First-principles data

r2SCAN+D3(BJ) predicts that C$_9$H$_5$N in P-1 has a length of lattice vector a of 3.759 Å, a lattice constant b of 8.778 Å, a lattice constant c of 10.18 Å, a crystal density of 1.300 g/cc, a mean nearest-neighbour (NN) spacing of 1.147 Å and a minimum distance from H to its nearest neighbors of 1.081 Å.

TM predicts that Sr2PtGe in R3m (remark: doubtful: the cell isn't fully relaxed) has a formation energy of -0.65 eV per atom.

DFT (PBEsol) gives Ru2PtAl3 in P4/mmm (at 20 GPa) an average volume per atom of 12.4 Å3/atom.

PET-OMat-S (machine-learned potential) gives Cd$_2$PbSiBi$_4$ in I-42m a formation energy of 0.20 eV per atom.

DFT (r2SCAN) gives ordered BaZnSe$_{1.5}$S$_{0.5}$ in C2/m a relative energy E$_{rel}$ (reference: Pm ordering) of 0.988 meV/atom.

DFT (PBEsol) predicts that cesium hexafluororhenate(IV) (Cs$_2$ReF$_6$) in P-3m1 ((0001)-plane biaxial strain: +0.75%) has a net magnetic moment μ of 0.33 μ_B/atom.

DFT (PBEsol) predicts that YCo in Cmcm (uniaxial strain ∥ [100]: -2%) has an average volume per atom of 19.1 Å3/atom.

PET-MAD-S 1.6 (machine-learned potential) predicts that Na4SrAs2 in R-3m has a K$_0$ of 29 GPa.

r2SCAN+rVV10 gives MoVTe$_4$ in P-3m1 ((0001)-plane biaxial strain: -2%) a length of lattice vector a of 3.506 Å, a lattice constant c of 28.48 Å, a crystal density of 7.201 g/cc, a mean nearest-neighbour (NN) spacing of 2.701 Å, a minimum distance from Mo to its nearest neighbors of 2.716 Å and a first-shell Mo bond distance (max.) of 2.716 Å.

DFT (r2SCAN) predicts that ZrPtSi$_3$ in P2/m (at the lattice parameters of ZrNiSi$_3$) has a mean nearest-neighbour (NN) spacing of 2.329 Å and a mean distance d$_{avg}$ of the 5 nearest atoms from the Pt site of 2.291 Å.

EAM (force field) gives Co2FeAl in Fm-3m an average volume per atom of 12.2 Å3/atom.

DFT (PBEsol) predicts that ordered Cd$_{0.25}$Mg$_{0.5}$Zn$_{0.25}$S in P3m1 has a K$_0$ of 63 GPa.